* TiCr5Si2 (space group P-4m2): DFT (PBEsol) volume 11.6 Å³/atom
* AsTe2 (space group P-3m1), (10-10) face, 14.3 Å slab: r2SCAN meta-GGA (remark: doubtful) density of states within about 0.2 eV of the Fermi level 0.482 states/eV per atom
* Pt2AgZn2 (space group P4/mbm), (100) face, 11.0 Å slab: r2SCAN+SOC density of states within about 0.2 eV of the Fermi level 0.256 states/eV per atom
* Be2HgZnS4 (space group Cm), (010) face, 7.3 Å slab: HSE06 hybrid DFT calculated band gap 3.34 eV
* Zn3SnSe4 (space group I-42m): DFT (PBEsol) (remark: doubtful: the cell is unstable against strain in DFT) elastic constant C11 68.12 GPa, elastic constant C12 48.33 GPa, elastic constant C13 47.83 GPa, elastic constant C33 63.13 GPa, elastic constant C44 -23.40 GPa
* NaNiO2 (space group Pmmn): HSE12 calculated band gap 0.00 eV
* CdZn2SSe2 (space group I-4m2), (100) face, 10.0 Å slab: HSE06 hybrid DFT ionization energy 6.22 eV
* Cr8Ru5 (space group R-3m), (10-11) face, 11.8 Å slab: HSE06 hybrid DFT density of states within about 0.2 eV of the Fermi level 0.684 states/eV per atom
* Mg2Pd3Cu3 (space group Pmmm), neutral missing copper atom (next to 4 Cu, 4 Mg and 4 Pd), relative to the pure elements, supercell of 32 atoms: BEEF-vdW (remark: doubtful: it includes the strain energy of another functional's geometry) defect formation energy 0.80 eV
* BaLaAu4 (space group I-4m2): HSE06 hybrid DFT density of states within about 0.2 eV of the Fermi level 0.450 states/eV per atom
* TaW2Mo8 (space group C2/m): PET-MAD-S 1.6 (machine-learned potential) bulk modulus 189 GPa
* InGaAlN3 (space group Cc), Cd substituting for In, 1 in 6: DFT-LDA (remark: doubtful: it includes the strain energy of another functional's geometry) substitution energy 2.46 eV
* Mg4In3 (space group P63/m), (0001) face, 13.2 Å slab: HISS (remark: doubtful: it includes the strain energy of another functional's geometry) surface energy 0.42 J/m2
* MgCdSi2P4 (space group I-4): r2SCAN meta-GGA lattice constant a 5.700 Å, lattice constant c 10.34 Å
* V12GeAs3 (space group Fm-3): PET-OMat-S (machine-learned potential) transverse speed of sound in a polycrystal 3.373 km/s, elastic Debye temperature 472.8 K
* Ba2SrSeO6 (space group Fm-3m), (110) face, 11.8 Å slab: mBEEF ionization energy 4.91 eV
* cubic copper nitride, manganese atom occupying a copper lattice site, 1 in every 24 substituted: r2SCAN meta-GGA lattice constant a 3.794 Å, mean distance from the doped site to its 2 nearest neighbours 1.931 Å, change in volume per atom 0.359 %
* Pd2Cu7 (space group P-31m): MACE-MPA-0 (machine-learned potential) lowest optical phonon at the zone centre (negative if imaginary) 85.96 cm⁻¹
* Ir4Ru5 (space group I4/mmm): DFT (PBEsol) volume 13.6 Å³/atom
* MgZr4InC2 (space group P-6m2), tin atom occupying an indium lattice site, 1 in every 4 substituted: HSE06 hybrid DFT density of states within about 0.4 eV of the Fermi level 0.392 states/eV per atom
* SnGe2Si5 (space group Pm), phosphorus atom occupying a germanium lattice site (next to 3 Si and 1 Sn), 1 in every 8 substituted: PET-OMAD-S (machine-learned potential) substitution energy 0.10 eV
* MoCo2 (space group P63/mmc), (10-10) face, 8.0 Å slab: EAM (force field) surface energy 2.21 J/m2
* KNaC2 (space group Pnma): SCAN+rVV10 (remark: doubtful: it includes the strain energy of another functional's geometry) energy of formation 0.08 eV/atom
* ZrTiGe4O12 (space group C2), neutral missing germanium atom (site 1 of 2), supercell size: 36 atoms: vdW-DF net spin moment of the cell 2 μB, largest spin moment on one atom 0.732 μB
* MgSnFeF6 (space group C2), neutral missing fluorine atom (site 1 of 3), supercell size: 27 atoms: HSE03 calculated gap between filled and empty levels 1.764 eV, net spin moment of the cell 11 μB, largest spin moment on one atom 3.557 μB
* V4AuSiC2 (space group P-6m2): rMS-RPBEl density of states within about 0.4 eV of the Fermi level 0.679 states/eV per atom
* α-K3NiO2, neutral hydrogen interstitial, supercell size: 24 atoms: r2SCAN meta-GGA net spin moment of the cell 5 μB, largest spin moment on one atom 1.268 μB
* PtNi3 (space group R-3m), (10-10) face, 6.0 Å slab: DFT (PBEsol) net moment 0.63 μB/atom
* Na2Li2ZrS2O2 (space group C2/m): r2SCAN meta-GGA mean electron mass 1.65 m_e
* TaNb9 (space group P4/mmm), (101) surface, 6.4 Å film: HISS calculated band gap 0.00 eV
* MgCo4Ga3 (space group R-3m), silicon atom occupying a gallium lattice site (8-fold site), 1 in every 12 substituted: HSE06 hybrid DFT substitution energy -0.74 eV
* Sc2CoSi2 (space group C2/m), (010) surface, 5.9 Å film: r2SCAN meta-GGA density of states within about 0.2 eV of the Fermi level 0.845 states/eV per atom